crystal & space group & case & functional & remark & result \\
\hline
SnAgSb & #216 & +1.5% uniaxial strain along [001] & DFT-LDA & doubtful & lowest zone-center optical phonon frequency (negative if imaginary) 67.10 1/cm \\
Al₃Rh & #223 & - & LAK & - & DOS near EF (about ±0.2 eV) 0.155 states/eV per atom \\
TlLiO₂ & #156 & - & mTASK & - & me* 0.44 m0 \\
CoKS₂ & #160 & - & r²SCAN & - & lowest zone-center optical phonon frequency (negative if imaginary) 117.5 1/cm \\